ωB97M-V//ωB97X-D3(BJ) gives gaseous ReCl4 (remark: strong spin-orbit coupling is left out) an energy of the doublet relative to the quartet of 17.3 kJ/mol. PBE0-D3(BJ) predicts that gaseous RuF3 has an energy of the doublet relative to the quartet of 48.3 kJ/mol. r²SCAN-D4//PBE0-D3(BJ) gives gaseous Co(iPr-amd)2 (iPr-amd: N,N'-diisopropylacetamidinato) an energy of the doublet relative to the quartet of 37.2 kJ/mol. PBE0-D3(BJ)//ωB97X-D3(BJ) gives gaseous CoO(CO)3 (remark: the doublet is spin-contaminated, so the true gap may be twice this) an energy of the doublet relative to the quartet of 6.0 kJ/mol.